Computed values

Q: What does r²SCAN give for a gallium-on-silicon substitution (GaSi) in orthorhombic disilicon dinitride oxide (Cmc2$_{1}$)?
A: The Bader charge on Ga for defect charge state q = -1 is 1.84 e and the Bader charge on Ga for defect charge state q = -3 is 1.22 e.

Q: What does r2SCAN+rVV10 give for a top Ga atom (originally bonded to 3 F and 2 O) carrying 1 HCOO (the surface has 1 F fewer) on surface-fluorinated β-Ga$_{2}$O$_{3}$(010), 11.6 F nm⁻² (simulation cell with a 1.37 nm² cross-section parallel to the surface) (remark: the surface is metastable, as it has a lower form)?
A: The atomic charge of Ga from Bader analysis is 2.12 e, the total ligand charge from Bader analysis is -0.62 e, the outward relaxation of the Ga atom is 0.16 Å, the shortest bond length between the Ga atom and the surface is 1.91 Å and the remaining back-bond count of the Ga atom to the surface is 5.

Task: estimate the r²SCAN result for a gallium-on-carbon substitution (GaC) in 4H-silicon carbide (Wyckoff 2b site, 4-fold coordinated by Si, mean neighbour distance 1.88 Å) (remark: this charge state isn't settled; may be far off, from a poor partition).
Answer: Bader charge on Ga for defect charge state q = +2 -0.41 e and Bader charge on Ga for defect charge state q = +1 -0.77 e

Task: estimate the r2SCAN+rVV10 result for a top Ga atom (originally bonded to 5 F) carrying 2 acac (the surface has 2 F fewer) on non-crystalline GaF$_{3}$ (simulation cell with a 1.39 nm² cross-section parallel to the surface) (remark: a state may be metastable; one site of one small amorphous model).
Answer: atomic charge of Ga from Bader analysis 2.12 e, total ligand charge from Bader analysis -1.18 e, outward relaxation of the Ga atom 0.31 Å, shortest bond length between the Ga atom and the surface 1.93 Å and remaining back-bond count of the Ga atom to the surface 2

Task: estimate the r²SCAN result for a gallium-on-aluminum substitution (GaAl) in YAG (YAG) (24d site, 4-fold O coordination, mean distance 1.77 Å).
Answer: Bader charge on Ga for defect charge state q = 0 1.91 e

Q: What does r²SCAN give for Ga on Ti's site in rhombohedral BaTiO3 (R3m)?
A: The Bader charge on Ga for defect charge state q = +1 is 2.01 e and the Bader charge on Ga for defect charge state q = -1 is 1.97 e.

Q: What does r²SCAN give for Ga on B's site in BN (F-43m)?
A: The Bader charge on Ga for defect charge state q = 0 is 1.72 e.

Q: What does r²SCAN give for a gallium-on-scandium substitution (GaSc) in monoclinic ScAl$_{7}$N$_{8}$ (Cm) (atomically ordered alloy)?
A: The Bader charge on Ga for defect charge state q = 0 is 1.66 e.

Q: What does r2SCAN+rVV10 give for the reaction Ga (adatom) + In (top layer) → Ga (top layer) + In (adatom) (incorporation of an adatom) on clean InN(11-20) (1.40 nm² cell)?
A: The Bader charge of the Ga atom (as an adatom) is 0.59 e.

Q: What does r²SCAN give for a gallium-on-bismuth substitution (GaBi) in Aurivillius-phase strontium bismuth tantalate (Cmc2$_{1}$)?
A: The Bader charge on Ga for defect charge state q = 0 is 1.96 e and the Bader charge on Ga for defect charge state q = -2 is 0.78 e.

Q: What does r2SCAN+rVV10 give for a gallium-on-bismuth substitution (GaBi) in rhombohedral bismuth telluride (R$\bar{3}$m)?
A: The Bader charge on Ga for defect charge state q = 0 is 0.67 e and the Bader charge on Ga for defect charge state q = -2 is 0.38 e.